First-principles data

Ti3Be5 [P4/mmm] was studied in r2SCAN meta-GGA, where its B0 equals 122 GPa.
Within r2SCAN meta-GGA, RuKO4 [I4_1/a, #88] is found to have a crystal density of 3.37 g/cm³, a ΔE vs. competing phases of -24 meV per atom and a cohesive energy of the solid of 4.31 eV per atom. When it is measured, the density is 3.32 g/cm³.
hausmannite (Mn3O4) was studied in r²SCAN+U, where its calculated VBM–CBM gap equals 1.44 eV.
Tl3AsO4 [P6_3, #173] was studied in r2SCAN meta-GGA, where its atomic volume equals 21.5 Å³/atom.
Within r2SCAN meta-GGA, (C4H8S2)(Br2) [C2/m, #12] is found to have a clamped-ion permittivity ε∞ computed with the r2SCAN functional of 4.21.
Within r2SCAN meta-GGA, ordered Cs0.5Na0.5H [P4/nmm, #129] is found to have a ΔEf of -0.27 eV per atom.
Within r2SCAN meta-GGA, Ca4MnS5 [P4/nmm] is found to have a maximum magnetic moment on an individual atom of 3.90 Bohr magnetons, a saturation magnetization of 0.00 T and an energy of the lowest non-ferromagnetic order relative to the ferromagnetic state of -570 meV per magnetic atom.
BaTl4SBr4 [I4/m, #87] was studied in HSE06 hybrid DFT, where its calculated direct gap Eg^dir equals 3.05 eV.
Within r2SCAN meta-GGA, VFe2Si [Fm-3m, #225] is found to have a crystal density of 7.10 g/cm³, a ΔE vs. competing phases of -21 meV per atom, a cohesive energy of the solid of 5.03 eV per atom and a total density of states (TDOS) at EF of 0.36 per eV per atom.
Within r2SCAN meta-GGA, LiSi2N3 [Cmc2_1, #36] is found to have a B0 of 169 GPa.
Within r²SCAN+U, OsMnO4 [P2/c, #13] is found to have a maximum magnetic moment on an individual atom of 3.94 Bohr magnetons, a saturation magnetization of 0.53 T, a Fermi-level spin polarization magnitude of 44 % and an energy of the lowest non-ferromagnetic order relative to the ferromagnetic state of -138.4 meV per magnetic atom.
Within r²SCANh, TiRaO3 [P4mm, #99] is found to have a net magnetization of 0.00 μB/atom.
Within LAK, MgKP [P4/nmm, #129] is found to have a crystal density of 2.13 g/cm³ and a ΔE vs. competing phases of -161 meV per atom.
BaZnC2O6 [R-3m, #166] was studied in r2SCAN meta-GGA, where its ΔEf equals -1.98 eV per atom.
Ac2NiCrO6 [I4/m] was studied in r²SCAN+U, where its atomic volume equals 12.3 Å³/atom.
VOF [Pmn21] was studied in r²SCAN+U, where its crystal density equals 4.33 g/cm³ and its ΔE vs. competing phases equals 8 meV per atom. Experimentally, VOF (rutile, P42/mnm) has a density of 4.46 g/cm³ (directly observed density).